Computed values

inward diffusion of N at the Ru(0001) surface, the most weakly bound atom of an adsorbed layer of 5.2 N atoms/nm² (3 per cell), with the others left on the surface, from its most stable site up to 2.15 Å deep to that 2.15 to 4.3 Å deep by BEEF-vdW + harmonic transition-state theory on rescaled rev-vdW-DF2 geometries and vibrations (remark: not checked against measurements) → log10 of the rate constant in s⁻¹ (200 °C) -4.3, log10 of the rate constant in s⁻¹ (300 °C) -1.2, log10 of the rate constant in s⁻¹ (400 °C) 0.9
inward migration of nitrogen at the stepped (211) surface of iridium, N at 1.4 at./nm², from its strongest binding site on the surface to its strongest within 2.15 Å below it by r2SCAN+rVV10 + harmonic transition-state theory on rescaled rev-vdW-DF2 geometries and vibrations → log10 of the rate constant in s⁻¹ (200 °C) -13.9, log10 of the rate constant in s⁻¹ (300 °C) -9.3, log10 of the rate constant in s⁻¹ (400 °C) -6.0
outward migration of hydrogen at Cu(111), areal density 2.0 H atoms/nm², from the strongest binding site no more than 2.15 Å below the surface to the strongest one on it, ignoring tunnelling by rev-vdW-DF2 + harmonic transition-state theory → log10 of the rate constant in s⁻¹ (200 °C) 12.1, log10 of the rate constant in s⁻¹ (300 °C) 12.2, log10 of the rate constant in s⁻¹ (400 °C) 12.3
inward diffusion of C at the Co/Si-terminated CoSi2(110) surface, 1.2 C atoms/nm², from its most stable site on the surface to that up to 2.15 Å deep by RPBE + harmonic transition-state theory on rescaled rev-vdW-DF2 geometries and vibrations (remark: not checked against measurements; a lower route may have been missed) → log10 of the rate constant in s⁻¹ (200 °C) 4.6, log10 of the rate constant in s⁻¹ (300 °C) 6.1, log10 of the rate constant in s⁻¹ (400 °C) 7.2
migration of the O atom deeper into Ta at its (110) surface, 1.6 O atoms/nm², from the lowest-energy site within 2.15 Å below the surface to the lowest-energy site at a depth of 2.15–4.3 Å by rev-vdW-DF2 + harmonic transition-state theory → log10 of the rate constant in s⁻¹ (200 °C) 3.8, log10 of the rate constant in s⁻¹ (300 °C) 5.4, log10 of the rate constant in s⁻¹ (400 °C) 6.5
inward diffusion of N at the Pt(111) surface, 2.1 N atoms/nm², from its most stable site on the surface to that up to 2.15 Å deep by BEEF-vdW + harmonic transition-state theory on rescaled rev-vdW-DF2 geometries and vibrations → log10 of the rate constant in s⁻¹ (200 °C) 4.0, log10 of the rate constant in s⁻¹ (300 °C) 5.5, log10 of the rate constant in s⁻¹ (400 °C) 6.6
diffusion of subsurface B toward the Al-terminated Al3Ta(110) surface, boron at 1.4 atoms per nm², moving from its lowest energy minimum at depths of 2.15 to 5 Å to its lowest at depths up to 2.15 Å by rev-vdW-DF2 + harmonic transition-state theory (remark: not checked against measurements) → log10 of the rate constant in s⁻¹ (200 °C) -9.9, log10 of the rate constant in s⁻¹ (300 °C) -5.8, log10 of the rate constant in s⁻¹ (400 °C) -3.0